First-principles data

Crystal & Symmetry & System & Method & Remark & Result \\
\hline
VSi$_{2}$ & P6$_{2}$22 & boron trapped by the vanadium vacancy, boron with 4 Si and 3 V in its coordination shell & PBEsol on rescaled r²SCAN geometries & not checked against measurements & binding energy of interstitial boron to the vacancy excluding ZPE (positive for attraction) 0.35 eV; E$_{b}$(B–vacancy) for interstitial B (positive = bound, incl. r²SCAN ZPE) 0.35 eV \\
Nb$_{4}$N$_{3}$ & I4/mmm & V_Nb–B complex, energetically most favorable Nb site, B adjacent to 5 Nb & r²SCAN & not checked against measurements; a site further from the vacancy may bind it more & binding energy of interstitial boron to the vacancy excluding ZPE (positive for attraction) 0.09 eV; ZPE-corrected binding energy of interstitial boron to the vacancy (positive for attraction) 0.10 eV \\